Calculations on SrCrU2N5 in Immm with DFT (r2SCAN) yield a ΔHf of -1.4 eV per atom.

With DFT (r2SCAN), we obtain for Sr4(BO3)2(O2) in P-1 a ΔHf of -2.8 eV per atom.

With DFT (r2SCAN), we obtain for SrAu3Si in P4/nmm a ΔHf of -0.6 eV per atom.

With DFT (r2SCAN), we obtain for LuAg5F8 in I-4 a ΔHf of -2.1 eV per atom.

With DFT (r2SCAN), we obtain for LaIrCu4 in Cmmm a ΔHf of -0.3 eV per atom.

Calculations on Sr2CuZn3Sn4 in P-4m2 with DFT (r2SCAN) yield a ΔHf of -0.4 eV per atom.

Calculations on MgRuO4 in P2/c with DFT (r2SCAN) yield a ΔHf of -1.6 eV per atom.

Calculations on C10H8CaF4O6 in C2/c with r2SCAN+rVV10 yield a ΔHf of -0.9 eV per atom.

Calculations on Mn2Pt2O7 in Fd-3m with r2SCAN+U yield a ΔHf of -1.3 eV per atom.

Calculations on Sr5YIn6 in Immm with DFT (r2SCAN) yield a ΔHf of -0.6 eV per atom.

With DFT (r2SCAN), we obtain for Ba3ScAl2O8 in C2/m a ΔHf of -3.2 eV per atom.

With DFT (r2SCAN), we obtain for SrLaMg2 in Fm-3m a ΔHf of -0.1 eV per atom.